{"compound": "O₃Se", "space_group": "#63", "method": "OFR2", "m_e* [mₑ]": 0.75}